Calculated properties

Si (Fd-3m), interstitial Ti at the 90° Shockley partial, Burgers vector 1/6⟨112⟩, line along ⟨110⟩, glide plane (111), core structure: glide set, with the double-period reconstruction, one defect per 15.4 Å of line by DFT (r2SCAN) => shortest interatomic distance to Ti at the core in charge state +1 2.52 Å, q_Löwdin(Ti) at the dislocation core, defect charge q = +1 0.62 e, Hirshfeld magnetic moment of Ti at the dislocation core in charge state +1 1.58 Bohr magnetons, distance of the lowest-energy site from the dislocation core centre, charge state +1 1.7 Å, ΔV/V (Voronoi) of its most favorable site in the clean core (q = +1) 3.1 %